Formula  Space group  System  Functional  Remark  Result
AlSb  F-43m, #216  struck Al lattice atom, 4-fold coordinated by Sb, 144 atoms in the cell, 0 K, knock-on direction ≈3° from [-1-1-1] and 68° from an outward bond vector, Sb atom 4.6 Å ahead and 2.3 Å off that line, one run with recoil energy 24.8 eV  RPBE on r2SCAN geometries  not checked against measurements  potential energy over the perfect crystal's (at the trajectory's highest frame) 20.45 eV
InGaZnO4  -  struck O lattice atom, layered, ordered Ga/Zn sites, lattice constants b < a < c, 3 In + 1 Zn neighbours, 182 atoms, T = 0 K, PKA direction ≈3° from [100], 60° from the nearest bond direction, impact parameter 0.9 Å on the In atom 3.9 Å along the path, single run with E_PKA = 14.3 eV  r2SCAN molecular dynamics  may depend on the k-points and the cell's size  potential energy over the perfect crystal's (at 2.57 fs) 0.55 eV; potential energy over the perfect crystal's (at 4.29 fs) 1.30 eV; potential energy over the perfect crystal's (at 6.02 fs) 2.18 eV; potential energy over the perfect crystal's (at 8.72 fs) 3.46 eV; potential energy over the perfect crystal's (at 12.56 fs) 5.01 eV; potential energy over the perfect crystal's (at 19.03 fs) 7.58 eV
Si2N2O  -  struck N lattice atom, single 15.7 eV recoil event, 200-atom sinoite supercell with a > b > c at 0 K, struck atom 3-fold coordinated by Si, momentum directed away from a bond partner and tilted approx. 3° from that bond, at 60° to the direction of a bonded atom and 14° to the c axis, initial line of flight passing 1.1 Å from the N atom 2.5 Å ahead  RPBE on r2SCAN geometries  not checked against measurements  potential energy over the perfect crystal's (at the trajectory's highest frame) 11.57 eV
WS2  -  struck S lattice atom, 2H phase, one run with a 9.09 eV PKA bonded to 3 W atoms, 150-atom cell at 0 K, r2SCAN+rVV10 lattice constants, PKA launched ~3° off [000-1] and 128° from the vector to a bonded neighbour, aimed 0.2 Å wide of the W atom 4.7 Å in front  r2SCAN molecular dynamics  -  potential energy over the perfect crystal's (at 4.37 fs) 0.68 eV; potential energy over the perfect crystal's (at 5.95 fs) 1.14 eV; potential energy over the perfect crystal's (at 9.26 fs) 2.20 eV; potential energy over the perfect crystal's (at 12.83 fs) 3.34 eV; potential energy over the perfect crystal's (at 18.92 fs) 5.08 eV; potential energy over the perfect crystal's (at 26.47 fs) 6.74 eV